Simulation summary

Within r2SCAN+rVV10 with HSE06 band edges, the tetragonal ZrO₂(101)/K₃Sb(101̄0) heterojunction is found to have a VBO (ZrO₂ − K₃Sb) of -4.02 eV and a CBO (ZrO₂ − K₃Sb) of 0.800 eV.

the YOF(0001)/BaAgSb(0001) heterojunction was studied in r2SCAN+rVV10 with HSE06 band edges, where its VBO (YOF − BaAgSb) equals -6.43 eV and its CBO (YOF − BaAgSb) equals -0.126 eV.